When Be on Si's site next to interstitial O in 4H-SiC (P63mc) (4H polytype, charge -1, spin 1/2, on the quasi-cubic site of Si, about Cs symmetry, nucleus: C with 1 O at 1.36 Å and 2 Si at 1.81 Å, with the most spin) is calculated with r²SCAN on HSE06 geometries (remark: in a test radical the isotropic part was over 25% off the all-electron value), the ¹³C isotropic hyperfine parameter a_iso is 128 MHz and the ¹³C anisotropic hyperfine parameter b (A∥ = a + 2b) is 70.2 MHz.
When molybdenum at a substitutional site (Mo_C) in carbon (Fd-3m, #227) (charge +1, spin 1/2, about C2v symmetry, nucleus: C with 4 C at 1.50 to 1.56 Å, 2.57 Å from the atom with the most spin, mean of 4 alike) is calculated with PBEsol on HSE06 geometries, the ¹³C isotropic hyperfine parameter a_iso is 30.7 MHz, the ¹³C anisotropic hyperfine parameter b (A∥ = a + 2b) is 2.56 MHz and the ∫(ρ↑ − ρ↓) dV over the atom's Voronoi cell is 0.019 electrons.